transition-state theory on r2SCAN+rVV10 predicts that the reaction [C2H2O2]H* + RuO4 → [C2H2O2]ORuO2(OH)* at a full inhibitor layer of acetic acid (bound by AcOH + OH* → C2H3O2* + H2O; 3.4 per nm²), less one molecule per cell, on a-SiO2 (4.1 OH/nm²) (surface cell area 1.45 nm², p = 10 Pa) (remark: not checked against measurements; one patch of a glass that a learned potential made; the slab has a lower form; with estimated vibrations) has a Arrhenius activation energy of the reaction from the adsorbed state (250 °C) of 1.19 eV, a log10 of the prefactor of the reaction from the adsorbed state in s⁻¹ (250 °C) of 11.0, a log10 of the rate constant of the reaction from the adsorbed state in s⁻¹ (250 °C) of -0.4, a log10 of the reverse rate constant in s⁻¹ (250 °C) of -6.9 and a log10 of the reaction probability per collision (250 °C) of -11.6.